Simulation summary

| formula | system | method | remark | potential energy (relative to the slab at rest and the projectile far away) [eV] |
|---|---|---|---|---|
| α-quartz SiO2(0001) with 9.7 geminal silanols per nm² | one impact of a neutral 25 eV Ar atom, incident along the normal, aimed at a point 0.1 Å from the highest Si atom, on a line that passes 1.36 Å from O at the top and 1.42 Å from O 0.2 Å below the top, slab at 0 K, at the moment of the greatest force on the projectile | r²SCAN+rVV10 on r²SCAN geometries | not checked against measurements; one trajectory, not a mean | 10.72 |
| Cl-terminated Si0.5Ge0.5(100)-(2×1) (one Cl per dimer atom) | one impact of a neutral 25 eV Kr atom, normal incidence, aim point 0.1 Å from the highest-lying Si, line–atom distances 0.64 Å (Cl, 1.9 Å above top) and 0.10 Å (Si, at top), 0 K slab, at the peak of the force on the projectile | RPBE on r²SCAN geometries | not checked against measurements; one trajectory, not a mean | 8.53 |